- reaction Ru(dmbd)(CO)3* → Ru(dmbd)(CO)2* + CO* on Ru(0001) precovered with 7.5 H per nm², 1.59 nm² cell, dmbd: 2,3-dimethylbutadiene: rev-vdW-DF2 (remark: this method missed its lab check on clean surfaces' barriers) transition-state energy referenced to the vapour-phase reactant -3.26 eV, transition-state energy relative to that on the clean surface, both referenced to the gas phase 0.31 eV
- the reaction Si2H6* → SiH3SiH2* + H* on Mo(110) precovered with 2.9 (CH3)3CN per nm², 1.75 nm² cell: rev-vdW-DF2 (remark: this method missed its lab check on clean surfaces' barriers; the saddle is mainly another motion than the bond's breaking) transition-state energy referenced to the vapour-phase reactant -0.05 eV